DFT results

monoclinic CaPb2S2SnTe2 (space group P2/m, monoclinic) was studied in HSE (remark: doubtful: the cell and its end members may not have kept one structure), where its ΔH_mix relative to CaPb2SnTe4 (P2/m) and CaPb2SnS4 (P2/m) equals 83.13 meV atom⁻¹.